At the ωB97M-V/SMD//B3LYP-D4 level, HO2⁻ cleavage of the Si–N bond in Si(NHSiH3)2(NH2)–NH2 (Si3N4 cluster model) in aqueous solution, without O–O bond scission (3 further explicit waters, etchant at 1 mol/L, associative path) (remark: this method missed its lab check; ωB97M-V's Si-N barriers are far below those from measured etch rates) shows an electronic part (gas phase) of the Gibbs activation barrier at 25 °C of -68.2 kJ mol⁻¹, a solvation contribution to the Gibbs free energy of activation (implicit solvent, 25 °C) of 41.2 kJ mol⁻¹, a zero-point vibrational energy (ZPVE) contribution to the Gibbs energy of activation at 25 °C of 10.1 kJ mol⁻¹, a thermal enthalpy contribution to the Gibbs free energy of activation at 25 °C of -0.9 kJ mol⁻¹ and an activation entropy term −TΔS‡ at 25 °C of 54.8 kJ mol⁻¹.